Calculated properties

Compound & System & Functional & Remark & Energy of removal at the most favourable site found, using surface ligands where any are needed [eV] \\
\hline
initially adsorbate-free β-Si$_{3}$N$_{4}$(0001) surface in a rearranged configuration, with N atoms replaced at an areal density of 2.7 nm⁻², each by 3 Cl & removal of one surface atom as SiCl4(g), 1.50 nm² cell & rev-vdW-DF2//r2SCAN+rVV10 & not checked against measurements; a rebuilt layer, which a real surface needn't reach; an upper bound & 3.30 \\
H-terminated Si(110) (one H per top Si atom) with 2.4 H per nm² replaced by Cl & removal of one surface atom as SiCl(g), 1.25 nm² cell & RPBE//r2SCAN+rVV10 & not checked against measurements; an upper bound & 4.49 \\
α-quartz SiO$_{2}$(0001) surface bearing 9.7 geminal silanols per nm², with 9.7 OH per nm² then replaced by Cl & removal of one surface atom as SiCl4(g), 1.44 nm² cell & r2SCAN+rVV10 & not checked against measurements; a rebuilt layer, which a real surface needn't reach; an upper bound & 0.38 \\
InP (110) surface, bare before adsorption, with 2.7 × 10¹⁴ Cl atoms/cm² adsorbed & removal of one surface atom as InCl3(g), 1.47 nm² cell & RPBE//r2SCAN+rVV10 & not checked against measurements; a rebuilt layer, which a real surface needn't reach; an upper bound & 2.73 \\
initially bare monoclinic HfO$_{2}$ ($\bar{1}$11) surface after exchanging 1.5 O nm⁻² for 2 Br apiece & removal of one surface atom as HfBr4(g), 1.31 nm² cell & r2SCAN+rVV10 & not checked against measurements; an upper bound & 9.25 \\
F-substituted a-InGaZnO$_{4}$ (initially bare, 3.4 O nm⁻² replaced, 2 F for each) & removal of one surface atom as InF3(g), 1.16 nm² cell & RPBE//r2SCAN+rVV10 & not checked against measurements; a rebuilt layer, which a real surface needn't reach; an upper bound; one patch of a glass that a learned potential made & 4.63 \\
rearranged form of amorphous Al2O3 with OH, after adsorbing 0.9 HCl per nm² & removal of one surface atom as H2O(g), 1.11 nm² cell & rev-vdW-DF2//r2SCAN+rVV10 & not checked against measurements; a rebuilt layer, which a real surface needn't reach; an upper bound; one patch of a glass that a learned potential made & 1.20 \\
initially bare Cu(110), after adsorbing 5.6 Cl per nm² & removal of one surface atom as CuCl2(g), 0.72 nm² cell & r2SCAN+rVV10 & not checked against measurements; an upper bound & 5.09 \\
originally adsorbate-free (111) facet of bixbyite In$_{2}$O$_{3}$ after an uptake of 10.1 HBr per nm² & removal of one surface atom as InBr3(g), 1.78 nm² cell & HSE06//r2SCAN+rVV10 & not checked against measurements; a rebuilt layer, which a real surface needn't reach; an upper bound & 0.48 \\
AlN (10$\bar{1}$0) surface, bare before adsorption, with 19.4 × 10¹⁴ F atoms/cm² adsorbed & removal of one surface atom as AlF3(g), 0.93 nm² cell & rev-vdW-DF2//r2SCAN+rVV10 & not checked against measurements; a rebuilt layer, which a real surface needn't reach; an upper bound & 2.71 \\
F-adsorbed Mo(100) (θ = 15.2 F/nm², initially adsorbate-free surface) & removal of one surface atom as Mo(g), 0.79 nm² cell & rev-vdW-DF2//r2SCAN+rVV10 & not checked against measurements; an upper bound; r2SCAN+rVV10's magnetism here may be an artefact & 8.02 \\
rearranged form of bare β-Ga2O3(010), after adsorbing 7.3 HCl per nm² & removal of one surface atom as GaCl3(g), 1.37 nm² cell & RPBE//r2SCAN+rVV10 & not checked against measurements; a rebuilt layer, which a real surface needn't reach; an upper bound & 0.22 \\
O-adsorbed W(110) (θ = 10.6 O/nm², initially adsorbate-free surface) & removal of one surface atom as W(g), 0.85 nm² cell & r2SCAN+rVV10 & not checked against measurements; an upper bound & 10.45 \\
originally adsorbate-free (111) facet of bixbyite Y$_{2}$O$_{3}$ after an uptake of 1.5 HF per nm² & removal of one surface atom as H2O(g), 1.94 nm² cell & HSE06//r2SCAN+rVV10 & not checked against measurements; an upper bound & 3.09 \\
Cl-adsorbed Pt(111) (θ = 5.0 Cl/nm², initially adsorbate-free surface) & removal of one surface atom as PtCl2(g), 0.80 nm² cell & rev-vdW-DF2//r2SCAN+rVV10 & not checked against measurements; an upper bound & 4.21 \\
TiN (100) surface, bare before adsorption, with 8.4 × 10¹⁴ Cl atoms/cm² adsorbed & removal of one surface atom as TiCl4(g), 0.71 nm² cell & r2SCAN+rVV10 & not checked against measurements; an upper bound & 3.43 \\